1. Zn6S3Se2Te (Cm, #8), neutral tellurium-on-selenium antisite (site 1 of 2), 36-atom cell: HSE06 hybrid DFT calculated widest gap near the Fermi level 2.018 eV, calculated gap between filled and empty levels 2.018 eV
2. SnSSe, sheet: HSE06 hybrid DFT calculated widest gap near the Fermi level 1.889 eV, calculated gap between filled and empty levels 1.889 eV
3. nickel tetrafluoride (NiF4) (P-1, #2), chlorine-on-fluorine substitution (3-fold site), 1 in 28: HSE06 hybrid DFT calculated widest gap near the Fermi level 5.157 eV, calculated gap between filled and empty levels 5.157 eV, net spin moment of the cell 14 μB, largest spin moment on one atom 1.792 μB
4. TiSn3S7Se (R3m, #160), neutral sulfur-site vacancy (site 3 of 3), 24-atom cell: HSE06 hybrid DFT calculated widest gap near the Fermi level 0.790 eV, calculated gap between filled and empty levels 0.790 eV
5. Ba5Sb4 (P21/c, #14): HSE06 hybrid DFT calculated widest gap near the Fermi level 0.681 eV, calculated gap between filled and empty levels 0.681 eV
6. 3R-CuCNS, indium-on-copper substitution, 1 in 8: DD-r2SCANH calculated widest gap near the Fermi level 4.195 eV, calculated gap between filled and empty levels 4.195 eV; vs experiment: CuCNS (β, R3m): optical gap = 3.6 eV (p-type, absorption edge at 345 nm, diffuse reflectance)
7. Hf2N2O (P21/m, #11): DD-r2SCANH+SOC calculated widest gap near the Fermi level 2.486 eV, calculated gap between filled and empty levels 2.486 eV
8. Sr2AsI (R-3m, #166), lanthanum-on-strontium substitution, 1 in 14: HSE06 hybrid DFT calculated widest gap near the Fermi level 2.033 eV, calculated gap between filled and empty levels 0.000 eV